Compound  System  Theory  Hirshfeld charge q(Se) [e]  Hirshfeld atomic charge of the terminal H on the Se centre [e]  Hirshfeld partial charge on the NHC(CH3)3 group [e]
gaseous SeH(NHtBu)  name: (tert-butylamido)hydridoselenium  ωB97X-D3(BJ)  0.03  0.02  -0.05